First-principles data

crystal, symmetry, case, method, result
Nb₃TaC₂N₂, "R3̄m, rhombohedral", -, DFT-PBE, ΔEf -0.82 eV/atom
InAl₂N₃, "Cmc2₁, orthorhombic", under biaxial strain of +3% in the (001) plane, DFT-PBE, cell volume per atom 12.7 Å^3/atom